Calculated properties

## Al3In3P2As3Sb [Pmm2]
WC results
remark: doubtful: it includes the strain energy of another functional's geometry
alloy formation enthalpy from the Pmm2 parent compounds In6P2As3Sb and Al6P2As3Sb: 13.90 meV/atom